Simulation summary

Formula & Symmetry & Functional & Remark & Result \\
\hline
La2CoRuO6 & R-3 & r2SCAN+U & the magnetic order is undecided & largest atomic moment 2.56 μB; magnetisation 0.00 T \\
Y4MnFe3O12 & P2_1/c & r2SCAN & - & density 5.71 g/cm³; energy above competing phases 8 meV/atom; cohesive energy 6.25 eV/atom \\